Simulation summary

* InP(110) surface carrying 10.9 adsorbed hydrogen atoms per nm², with no adsorbates beforehand, removal of one surface atom as InH2(g), 1.47 nm² cell: RPBE//r2SCAN+rVV10 (remark: not checked against measurements; a rebuilt layer, which a real surface needn't reach; an upper bound) energy required for removal at the least strongly held site found, any ligands being taken from the surface 3.03 eV
* GaTi2N (P63/mmc), r2SCAN structure: HSE06 + Boltzmann transport with a constant mean free path (remark: the same calculation in r2SCAN missed its lab check) apparent carrier concentration from the magnitude of the mean Hall coefficient at 295 K 1.91 ×10²² cm⁻³, μ_Hall/ℓ (T = 295 K, MFP ℓ in nm) 2.08 cm2/V·s
* isolated Cu⁰–Rb⁰ atom pair, lowest electronic state found, relative to the separate atoms: scalar-relativistic r2SCAN (remark: not checked against measurements) two-body interaction energy at 1.2 Å separation 44.95 eV, two-body interaction energy at 1.3 Å separation 28.73 eV, two-body interaction energy at 1.4 Å separation 18.27 eV, two-body interaction energy at 1.5 Å separation 11.52 eV, two-body interaction energy at 1.6 Å separation 7.168 eV, two-body interaction energy at 1.8 Å separation 2.486 eV
* zinc blende ZnSe (F-43m), As_Zn: DD-RSH-CAM minimum As–Se interatomic distance in charge state +3 2.36 Å, distance of the As atom from the lattice site, charge +3 0.02 Å, minimum As–Se interatomic distance in charge state +2 2.45 Å, distance of the As atom from the lattice site, charge +2 0.04 Å, minimum As–Se interatomic distance in charge state +1 2.50 Å, distance of the As atom from the lattice site, charge +1 0.15 Å
* α-GaN, Rh_Ga, net spin 2 μB at charge 0 and 3 μB at charge -1: hybrid DFT (HSE06) (remark: such barriers missed their lab check, and real ones can be far lower) classical barrier for electron capture at charge state 0 (configuration-coordinate diagram) 0.10 eV, ΔEb for e⁻ capture (Marcus), initial charge state 0 0.11 eV, non-radiative hole-capture barrier by Marcus theory, starting from charge state -1 0.76 eV
* wurtzite-structure AlN with 8.33% of its cation sites occupied by Gd, (0001) film at -2% biaxial strain, one quasi-random Al44Gd4N48 cell, lowest unconstrained path found for polarization reversal in 48 formula units: r2SCAN+rVV10 (remark: not checked against measurements) polarization switching barrier 72.0 meV per formula unit
* Si–I bond scission in SiI* to give Si* and I* on Ni/Si-terminated NiSi(111): RPBE//rev-vdW-DF2 energy barrier for the surface reaction from the adsorbed initial state 0.41 eV
* amorphous InGaZnO4 of low density (5.24 g/cm³), O atom (bonded to 2 In and 2 Zn; 2.57 Å from the defect) at interstitial H (charge -1; as a hydroxyl; nearest metals Ga at 2.4 Å, Zn at 2.5 Å, Ga at 2.6 Å, Zn at 2.6 Å and Zn at 3.0 Å): DFT (r2SCAN) (remark: not checked against measurements; a learned potential made the glass; metals trap two of the electrons, and in HSE06 such forms are almost never as stable as charge +1; includes a lasting rearrangement of the glass; without the cell's charged background, about 0.2 eV higher per unit of positive charge; with the core hole its sign may differ) initial-state ΔBE(O 1s) vs. the O mean in the defect-free film -0.01 eV, initial-state contribution to the O 1s binding energy shift, referenced to the same atom with no defect present -0.14 eV